La5P4Te [No. 71]
functional: r2SCAN+rVV10
V/N: 28.8 Å³/atom